Computed values

Q: What does DFT-HSE06 give for KTl2InF4 (space group Pm)?
A: The calculated band gap is 2.87 eV.

Task: estimate the HSE12s result for Bi1 O1 Y3 (space group #221).
Answer: calculated band gap 0.00 eV

Q: What does DD-r²SCANH give for InSeF (space group P63mc)?
A: The calculated band gap is 1.29 eV.

Q: What does GW (G0W0@HSE06) give for K2NiF4-type Rb2ZnF4 (space group I4/mmm)?
A: The calculated band gap is 8.70 eV.

Q: What does SCAN give for Rh3Ir (space group Pm-3m) (-3% uniaxial strain along [001])?
A: The calculated band gap is 0.00 eV.

Task: estimate the DFT (LDA) result for Mn4 Ni1 Pd3 (space group #123).
Answer: calculated band gap 0.00 eV

Q: What does DFT-HSE06 give for In4Al3As2Bi5 (space group R3m)?
A: The calculated band gap is 0.00 eV.

Q: What does SCAN+rVV10 give for Ru2 Si1 V1 (space group #123)?
A: The calculated band gap is 0.00 eV.

Q: What does r²SCAN0 give for S2 Se1 Zn3 (space group #119) (-1.5% biaxial strain in the (100) plane, other dimensions held)?
A: The calculated band gap is 4.05 eV.

Q: What does DFT-HSE06 give for Al1 Cu1 Hg2 Se4 (space group #82)?
A: The calculated band gap is 0.84 eV.

Q: What does DFT-HSE06 give for CuPtAl2 (space group Cmmm) (on the lattice of IrPtAl2)?
A: The calculated band gap is 0.00 eV.

Q: What does vdW-DF-cx give for Sc3H2FBr3I3 (space group Cm)?
A: The calculated band gap is 2.20 eV.